DFT results

[r²SCAN] Al6P3As2Sb (P3m1): lowest optical phonon at the zone centre (negative if imaginary) = 45.31 cm⁻¹, mean lattice thermal conductivity at 300 K = 33.84 W/(m K), lattice thermal conductivity across the c axis at 300 K = 43.30 W/(m K), mean lattice thermal conductivity at 300 K with a single isotope of each element = 34.05 W/(m K)